DFT results

formula & system & functional & remark & ¹⁷O quadrupolar coupling constant C_Q [MHz] & electric field gradient asymmetry parameter \\
\hline
low-density amorphous structure of InGaZnO4 at 4.75 grams per cubic centimetre & O atom (bonded to 1 In, 1 Ga and 1 Zn; to 2 In, 1 Ga and 1 Zn without the defect; 3.86 Å from the defect) at an O vacancy holding two H (charge +2; as one H on metal and a hydroxyl; the missing O was bonded to 2 In and 1 Zn; nearest metals In at 2.0 Å, Zn at 2.5 Å, Zn at 2.8 Å, Zn at 3.7 Å and Ga at 4.0 Å) & r²SCAN & such values missed their lab check; a learned potential made the glass; includes a lasting rearrangement of the glass & 4.84 & 0.66 \\